Calculated properties

HfZr2Pd4Sb4 in I-42m
functional: r²SCAN
Zr NQCC (absolute value): 3.74 MHz
highest zero-field quadrupole resonance frequency of the Zr nuclei: 1.12 MHz

Rh$_5$ZrSc$_2$Si$_2$ in #127
functional: r²SCAN
Zr NQCC (absolute value): 5.41 MHz
highest zero-field quadrupole resonance frequency of the Zr nuclei: 1.62 MHz
principal component of the electric field gradient at the silicon site: -1.68 ×10²¹ V/m²
asymmetry parameter of the electric field gradient at Si: 0.14

CuPt$_6$Hf in #123
functional: r²SCAN
Cu NQCC (absolute value): 6.99 MHz
highest zero-field quadrupole resonance frequency of the Cu nuclei: 3.49 MHz

V$_2$CrLi$_3$Se$_6$ in #12
functional: r²SCAN
V NQCC (absolute value): 3.13 MHz
highest zero-field quadrupole resonance frequency of the V nuclei: 0.653 MHz

Cu$_2$ScLa$_2$ in #127
functional: r²SCAN
Sc NQCC (absolute value): 0.997 MHz
highest zero-field quadrupole resonance frequency of the Sc nuclei: 0.214 MHz
principal component of the electric field gradient at the copper site: 6.70 ×10²¹ V/m²
asymmetry parameter of the electric field gradient at Cu: 0.40
Cu NQCC (absolute value): 35.6 MHz
highest zero-field quadrupole resonance frequency of the Cu nuclei: 18.3 MHz

Ga$_2$InAg$_3$ in #59
functional: r²SCAN
Ga NQCC (absolute value): 21.1 MHz
highest zero-field quadrupole resonance frequency of the Ga nuclei: 11.4 MHz

ZnBeTe2 in Pmc21
functional: r2SCAN+rVV10
Be NQCC (absolute value): 0.052 MHz
highest zero-field quadrupole resonance frequency of the Be nuclei: 0.028 MHz

K2MnSe2S in P-1
functional: r2SCAN+rVV10
S NQCC (absolute value): 8.59 MHz
highest zero-field quadrupole resonance frequency of the S nuclei: 4.42 MHz